Calculated properties

the reaction Ir(acac)3* → Ir(CH3C(O)CC(CH3)O)(acac)2* + H* on Ir(211) precovered with 2.2 Si per nm² (1.82 nm² cell, acac: acetylacetonate) was studied in harmonic transition-state theory on r2SCAN+rVV10//rev-vdW-DF2 (remark: the same calculation in rev-vdW-DF2 missed its lab check on clean surfaces' barriers; the barrier may be far too high, as the path may not begin at the reactant's lowest pose; may be too fast, as any rise to the separated fragments isn't counted), where its log10 of the forward rate constant in s⁻¹ (200 °C) equals 5.4, its log10 of the forward rate constant in s⁻¹ (300 °C) equals 6.7, its log10 of the forward rate constant in s⁻¹ (400 °C) equals 7.7 and its log10 of the reaction probability per collision from the gas (300 °C) equals 0.0.
Cl bound to the V vacancy in VN (No. 187) (Cl next to 6 N and 3 V, including the vacancy's formation, Cl taken from HCl with release of H2, removed V referred to the pure element) was studied in r2SCAN+rVV10 on rescaled r2SCAN geometries (remark: not checked against measurements), where its solution energy (without zero-point energy) equals 10.52 eV and its solution energy (with zero-point energy from r2SCAN) equals 10.52 eV.
Substitutional Tl on the Si site at the interstitial-type Frank partial dislocation in Si (No. 227) (Burgers vector 1/3⟨111⟩, line along ⟨110⟩, fault plane (111), core structure: 5/7 ring, with every atom fourfold, one defect per 15.4 Å of line) was studied in DFT (r2SCAN) (remark: this method missed its lab check), where its binding energy to the dislocation (positive if they attract, Fermi level 0.16 eV above the valence band) equals 1.62 eV and its binding energy to the dislocation (positive if they attract, Fermi level 0.42 eV above the valence band) equals 1.10 eV.
the gas-phase abstraction Ir(Me-amd)(CO)2 + CH3 → Ir(CH3NC(CH2)NCH3)(CO)2 + CH4 (Me-amd: N,N'-dimethylacetamidinate) was studied in ωB97X-D3(BJ), where its activation entropy at 298 K and 1 bar (from separated reactants, doublet path) equals -142.5 J/(mol K) and its zero-point contribution to the activation enthalpy (from separated reactants, doublet path) equals -1.8 kJ/mol.